First-principles data

compound	symmetry	method	result
Ga6ZnAg	C2/m	r²SCAN	ρ × λ (worst axis) 15.2 ×10⁻¹⁶ Ω m²
Fe2DyGe2	I4/mmm	r²SCAN	ρ × λ (worst axis) 20.4 ×10⁻¹⁶ Ω m²; charge-current spin polarization Pj 65 %
RhYLa2	Cmcm	r²SCAN	ρ × λ (worst axis) 34.8 ×10⁻¹⁶ Ω m²; charge-current spin polarization Pj 10 %
PdGeTe	Pca21	r²SCAN	ρ × λ (worst axis) 87.0 ×10⁻¹⁶ Ω m²
Ag2Pd3Mg	Cmmm	r²SCAN	ρ × λ (worst axis) 17.1 ×10⁻¹⁶ Ω m²
CuTiP	Pnma	r²SCAN	ρ × λ (worst axis) 36.5 ×10⁻¹⁶ Ω m²
Al4IrRhLa2	Amm2	r²SCAN	ρ × λ (worst axis) 18.2 ×10⁻¹⁶ Ω m²
Ni5SiSb	P4/mmm	r²SCAN	ρ × λ (worst axis) 14.1 ×10⁻¹⁶ Ω m²
Zn2Cu3Y2	C2/m	r²SCAN	ρ × λ (worst axis) 19.4 ×10⁻¹⁶ Ω m²
YCu8Al4	I4/mmm	r²SCAN	ρ × λ (worst axis) 14.3 ×10⁻¹⁶ Ω m²
Cu2Fe2Zr3P4	P-3m1	r²SCAN	ρ × λ (worst axis) 36.3 ×10⁻¹⁶ Ω m²
AlCuNiHf	P63mc	r²SCAN	ρ × λ (worst axis) 23.6 ×10⁻¹⁶ Ω m²